Calculated properties

| Crystal | Space group | Functional | Remark | Magnetic moment [μ_B/atom] |
|---|---|---|---|---|
| cubic SrPt | Pm-3m | r2SCAN meta-GGA | - | 0.0 |
| cubic MgTiF6 | Fm-3m | HSE06 hybrid DFT | - | 0.0 |
| tetragonal Na5Fe4O8 | P-4 | r2SCAN meta-GGA | - | 0.1 |
| tetragonal PbO2 | P42/nmc | optB86b-vdW | - | 0.0 |
| rhombohedral Co3Mn4O8 | R-3m | r2SCAN+U | - | 0.3 |
| Na2LiBe3As3 | P3m1 | r2SCAN+rVV10 | - | 0.0 |
| trigonal Rb3LuAs2O6 | P-3m1 | HSE06 hybrid DFT | - | 0.0 |
| monoclinic As2Se2S | Cc | HSE06+D3 | - | 0.0 |
| tetragonal Zr2TlGe2Te2 | I4/mmm | r2SCAN meta-GGA | - | 0.0 |
| monoclinic Sb2Te3 | P21/m | r2SCAN+D4 | - | 0.0 |
| Mn3Fe2O8 | C2/m | r2SCAN meta-GGA | - | 0.0 |
| monoclinic Fe2(PO4)F3 | P21 | GGA-PBE | - | 0.0 |
| monoclinic ordered FeSe1.5S0.5 | P21 | r2SCAN+rVV10 | - | 0.0 |
| tetragonal Mn2FeO6 | P42/mnm | r2SCAN+U | the magnetic order is undecided | 0.2 |
| rock-salt ZrC | - | GGA-PBE | - | 0.0 |
| SmMgZn4 | F-43m | GGA-PBE | 4f moments left out | 0.0 |